- beta-SiC, C self-interstitial, 3C polytype, charge +1, D2 but nearly D2d symmetry, local vibrational mode: the only one, mainly a stretch of C-C: PBEsol at r2SCAN's lattice harm. freq. 1562 1/cm
- pristine Rh(111) slab, band of the in-plane vibration of H bonded to three Rh (the lower in wavenumber of 2 such; one mode per cell) at the reacting site before the step Et* + H* → C2H6 (earlier: C2H6 dissociates at a bond to H), 1.0 nm² surface cell: rev-vdW-DF2 (remark: such values missed their lab check in r2SCAN+rVV10) harm. freq. 710 1/cm
- otherwise Cl-covered Ge(001)-2×1, band of the Ge-Si stretch of SiH3 bonded to Ge (one mode per cell) at the reacting site after the step SiH4(g) → SiH3* + H* (at the two atoms of one dimer (bare Ge and bare Ge)), 2.6 nm² cell: rev-vdW-DF2 (remark: the product may have lower forms) harm. freq. 327 1/cm
- Q³ α-cristobalite SiO2(101) surface (4.9 SiOH nm⁻²), band of the Si-O stretch of O bonded to Hf and Si (mixed with the Hf-O stretch of O bonded to Hf and Si; one mode per cell) at the reacting site before the step O-Hf(C5H5)2Cl* + H2O → O-Hf(C5H5)2(OH)* + HCl (earlier: HfCp2Cl2 binds at O-H and loses Cl as HCl), 1.6 nm² surface cell: rev-vdW-DF2 (remark: such values missed their lab check in r2SCAN+rVV10) harm. freq. 1012 1/cm
- zinc-blende GaAs (F-43m), pair made of a H interstitial defect and an As vacancy defect, charge +2, C3v symmetry, local vibrational mode: the 2nd highest of 2, a bend or wag of H across its bond to Ga, 2-fold degenerate: DFT-r2SCAN harm. freq. 522 1/cm, harmonic frequency calculated in the 64-atom host supercell with one k-point 534 1/cm, wavenumber ν̃ in the harmonic approximation for ²H on the defect's H site 376 1/cm
- c-In2O3, pair made of O-site N and O-site N, charge +1, C2 symmetry, local vibrational mode: the only one, mainly a stretch of N-N: PBEsol at r2SCAN's lattice (remark: its lab check passed, but had no case like this) harm. freq. 999 1/cm
- pristine Ru(0001) slab, band of the antisymmetric deformation of CH3 bonded to O (2 modes per cell) at the reacting site before the step OMe* → O* + CH3* (earlier: OMe is adsorbed alone), 1.0 nm² surface cell: r2SCAN+rVV10 (remark: such values missed their lab check in r2SCAN+rVV10) intensity-weighted mean harmonic frequency 1464 1/cm, harmonic freq. (deuterated, H → D) 1058 1/cm
- (-111) facet of monoclinic ZrO2 hydroxylated to 4.5 bridging OH sites per nm², loss peak (mostly the O-H stretch of OH bonded to Hf and two Zr) in the infrared difference spectrum (after less before, reacting groups only, field normal to the surface, 20 cm-1 line width) of the step O-HfCl3* + H2O → O-HfCl2(OH)* + HCl (earlier: HfCl4 binds at O-H and loses Cl as HCl), 1.3 nm² surface cell: r2SCAN+rVV10 (remark: such values missed their lab check in r2SCAN+rVV10; the product may have lower forms) harm. freq. 3717 1/cm
- hydroxylated α-Al2O3(0001) surface with 15.3 bridging OH groups per nm², band of the Al-O stretch of OH bonded to two Al (one mode per cell) at the reacting site after the step O-H* + O-SiMe2(NMe2)* → (O)2SiMe2* + HNMe2 (earlier: SiMe2(NMe2)2 binds at O-H and loses NMe2 as HNMe2), 1.4 nm² surface cell: r2SCAN+rVV10 (remark: such values missed their lab check in r2SCAN+rVV10; the product may have lower forms; less sure, as it couples to atoms that were held) harm. freq. 664 1/cm
- amorphous InGaZnO4 with 6.9 OH per nm², band of the O-H stretch of hydrogen-bonded OH bonded to Ga and In (one mode per cell) at the reacting site before the step O-H* + O-SiH2(NHtBu)* → (O)2SiH2* + tBuNH2 (earlier: SiH2(NHtBu)2 binds at O-H and loses NHtBu as tBuNH2), 1.2 nm² cell: DFT-PBEsol (remark: such values missed their lab check in r2SCAN+rVV10; one small patch, and a learned potential made the glass) harm. freq. 2741 1/cm
- bare Mo(110), band of the skeletal bend at CH bonded to two C and O (mixed with the rock of CH3 bonded to C; one mode per cell) at the reacting site after the step AlMe2(OiPr) → AlMe(OiPr)* + Me*, 1.1 nm² cell: rev-vdW-DF2 (remark: such values missed their lab check in r2SCAN+rVV10; the product may have lower forms) harm. freq. 371 1/cm
- wurtzite GaN (P6_3mc), pair made of a F interstitial defect and Ga-site Zn, charge -1, Cs symmetry, local vibrational mode: the 5th highest of 6, in a phonon gap: DFT-r2SCAN (remark: its lab check passed, but had no case like this) harm. freq. 435 1/cm, mode wavenumber in the harmonic approximation (one N 2.20 Å from the defect's F labelled as ¹⁵N rather than ¹⁴N) 426 1/cm
- hydroxylated m-HfO2(-111) with 2.3 terminal and 2.3 bridging OH groups per nm², band of the Hf-O stretch of O bonded to Hf and Mo (mixed with the Hf-O stretch of OH bonded to three Hf; the lower in wavenumber of 2 such; one mode per cell) at the reacting site after the step O-H* + O-MoO2Cl* → (O)2MoO2* + HCl (earlier: MoO2Cl2 binds at O-H and loses Cl as HCl), 1.3 nm² surface cell: r2SCAN+rVV10 (remark: such values missed their lab check in r2SCAN+rVV10; other bonds also changed, which the equation doesn't show; the product may have lower forms; less sure, as it couples to atoms that were held) harm. freq. 450 1/cm, harmonic freq. (deuterated, H → D) 442 1/cm
- (0001)-oriented β-Si3N4 with 6.0 NH2 and 6.0 NH surface species per nm², band of the antisymmetric Ru-C stretch of C bonded to O and Ru (mixed with the skeletal bend at C bonded to three C and Ru; one mode per cell) at the reacting site after the step Ru(dmbd)(CO)3 → Ru(dmbd)(CO)2* + CO (dmbd = 2,3-dimethylbutadiene), 1.5 nm² surface cell: rev-vdW-DF2 (remark: such values missed their lab check in r2SCAN+rVV10; the product may have lower forms; less sure, as it couples to atoms that were held) harm. freq. 468 1/cm
- zircon-type HfSiO4, pair made of an O vacancy defect and Si-site B, charge +1, Cs symmetry, local vibrational mode: the 2nd highest of 3: RPBE at r2SCAN's lattice (remark: its lab check passed, but had no case like this; may lie within the host's longitudinal optical band) harm. freq. 1164 1/cm
- hexagonal La2O3 (P-3m1), pair made of La-site Al and La-site Al, charge 0, Ci but nearly C2h symmetry, local vibrational mode: the 6th highest of 7, mostly of atoms other than the defect's Al and Al: DFT-r2SCAN (remark: its lab check passed, but had no case like this) harm. freq. 645 1/cm
- Si0.5Ge0.5(100), with OH on each dimer's Si and H on its Ge, on alternate sides of the row, band of the symmetric N-C stretch of CH3 bonded to N (3 modes per cell) at the reacting site after the step O-H* + Hf(NMe2)4 → O-Hf(NMe2)3* + HNMe2, 1.2 nm² cell: r2SCAN+rVV10 (remark: one random arrangement of the alloy; the product may have lower forms) intensity-weighted mean harmonic frequency 962 1/cm, harmonic freq. (deuterated, H → D) 835 1/cm
- Si(111), with one OH on each top Si atom, band of the umbrella of CH3 bonded to Si (3 modes per cell) at the reacting site after the step O-H* + SiMe3(NMe2) → O-SiMe3* + HNMe2, 1.2 nm² cell: r2SCAN+rVV10 (remark: an idealized termination; the product may have lower forms) intensity-weighted mean harmonic frequency 1263 1/cm, harmonic freq. (deuterated, H → D) 1005 1/cm
- 2H-MoS2 (P63/mmc), Cl on S's site next to O on S's site, 2H polytype, at the measured lattice, charge +1, C3v symmetry, local vibrational mode: the 2nd highest of 3, 2-fold degenerate: RPBE harm. freq. 490 1/cm
- pristine Ir(111) slab, band of the antisymmetric C-H stretch of CH3 bonded to N (2 modes per cell) at the reacting site before the step SiMe3* → SiMe2* + Me* (earlier: SiMe3(NMe2) dissociates at its bond to NMe2), 1.0 nm² surface cell: r2SCAN+rVV10 (remark: such values missed their lab check in r2SCAN+rVV10) intensity-weighted mean harmonic frequency 3064 1/cm, Morse estimate of the anharmonic vibrational wave number 2899 1/cm, harmonic freq. (deuterated, H → D) 2272 1/cm